Y2Sc4AlInN8 (P-1) by LDA (remark: doubtful: it includes the strain energy of another functional's geometry) → YSc2InN4–YSc2AlN4 mixing energy (C2/m endmembers as reference) 8.890 meV/atom